With vdW-DF2, we obtain for In2Eu3P4 [Pnnm] a spin magnetic moment of Eu of 6.78 Bohr magnetons.

With rVV10, we obtain for EuLi2GeS4 [I-42m] a spin magnetic moment of Eu of 6.76 Bohr magnetons.

With r2SCAN+D4, we obtain for europium oxysulfate (Eu2O2(SO4)) [C2/c] a spin magnetic moment of Eu of 5.97 Bohr magnetons and a spin magnetic moment of O of 0.15 Bohr magnetons.

With r2SCAN, we obtain for orthorhombic europium manganite a spin magnetic moment of Eu of 6.28 Bohr magnetons.

With revPBE+D3, we obtain for AuEuSb [P63/mmc] a spin magnetic moment of Eu of 6.82 Bohr magnetons.

Calculations on europium (Eu) [Im-3m] with optB88-vdW yield a spin magnetic moment of Eu of 7.04 Bohr magnetons. Experimentally, Eu (bcc, Im-3m) has an ordered moment of 5.9 μB (for Eu, helicoidal structure).

Calculations on EuPO4 [P21/c] with RPBE yield a spin magnetic moment of Eu of 6.14 Bohr magnetons.

Calculations on Eu3Sb4S9 [Pnma] with PBE yield a spin magnetic moment of Eu of 6.73 Bohr magnetons.

With r2SCAN, we obtain for Eu9MgB20O41S2 [P63/m] a spin magnetic moment of Eu of 6.36 Bohr magnetons.

With rVV10, we obtain for EuKPSe4 [P21/m] a spin magnetic moment of Eu of 6.71 Bohr magnetons.

With revPBE+D3, we obtain for cubic europous fluoride a spin magnetic moment of Eu of 6.77 Bohr magnetons.

With LDA, we obtain for trieuropium tetrasulfide (Eu3S4) [I-43d] a spin magnetic moment of Eu of 6.39 Bohr magnetons.

Calculations on double perovskite EuBa2SbO6 with r2SCAN0 yield a spin magnetic moment of Eu of 5.88 Bohr magnetons.

Calculations on EuKSiS4 [P21] with PBE+D3 yield a spin magnetic moment of Eu of 6.36 Bohr magnetons.

Calculations on rock-salt europium sulphide [Fm-3m] with PBEsol yield a spin magnetic moment of Eu of 6.66 Bohr magnetons.

With r2SCAN+rVV10, we obtain for EuB6 [Pm-3m] a spin magnetic moment of Eu of 6.72 Bohr magnetons.

Calculations on EuK2SiSe5 [P21/c] with optB88-vdW yield a spin magnetic moment of Eu of 6.76 Bohr magnetons.

With r2SCAN+D3, we obtain for Cd2EuP2 [P-3m1] a spin magnetic moment of Eu of 6.82 Bohr magnetons.

With LAK, we obtain for rock-salt europium monoselenide a spin magnetic moment of Eu of 6.88 Bohr magnetons. In experiments on it, the ordered moment is 6.96 μB (NaCl type, for Eu, extrapolated to 0 K).

Calculations on Ga2EuSe4 [Fddd] with LDA yield a spin magnetic moment of Eu of 6.78 Bohr magnetons.

With BLYP, we obtain for CdEuGeSe4 [Ama2] a spin magnetic moment of Eu of 6.84 Bohr magnetons.

With PBE, we obtain for europium iron garnet (EuIG) a spin magnetic moment of Eu of 6.13 Bohr magnetons and a spin magnetic moment of Fe of 3.26 Bohr magnetons.

Calculations on EuLiPSe4 [Ama2] with PBEsol yield a spin magnetic moment of Eu of 6.73 Bohr magnetons.

Calculations on In2EuAs2 [P63/mmc] with PBEsol yield a spin magnetic moment of Eu of 6.77 Bohr magnetons.

With HSE06+D3, we obtain for Zn2EuP2 [P-3m1] a spin magnetic moment of Eu of 6.87 Bohr magnetons.

Calculations on EuTiO3 [Pm-3m] with r2SCAN+D3 yield a spin magnetic moment of Eu of 6.68 Bohr magnetons.

With r2SCAN+D3, we obtain for ZnEuGeS4 [Fddd] a spin magnetic moment of Eu of 6.81 Bohr magnetons.

With r2SCAN, we obtain for ZnEu2Ge2OS6 [P-421m] a spin magnetic moment of Eu of 6.74 Bohr magnetons.

Calculations on Ru4EuSb12 [Im-3] with PBEsol yield a spin magnetic moment of Eu of 6.78 Bohr magnetons.

Calculations on rock-salt europous oxide with r2SCAN yield a spin magnetic moment of Eu of 6.65 Bohr magnetons. Experiment gives it an ordered moment of 6.9 μB (rock salt, for Eu).

With PBEsol, we obtain for W2BiEuO9 [Pnma] a spin magnetic moment of Eu of 5.95 Bohr magnetons.

With PBEsol, we obtain for EuKGeS4 [P21] a spin magnetic moment of Eu of 6.35 Bohr magnetons.